First-principles data

When an In atom (bonded to 5 O; 2.68 Å from the defect) at interstitial H (charge -1; as H on metal; nearest metals Ga at 1.6 Å, In at 2.7 Å, Ga at 2.7 Å, Ga at 2.9 Å and Zn at 2.9 Å) in low-density non-crystalline InGaZnO4 (mass density 5.24 g/cm³) is calculated with r²SCAN (remark: such values missed their lab check, which had only other elements; a learned potential made the glass; usually not the lowest form at this charge), the ¹¹⁵In quadrupolar coupling constant C_Q is -381 MHz and the quadrupole asymmetry parameter η is 0.46.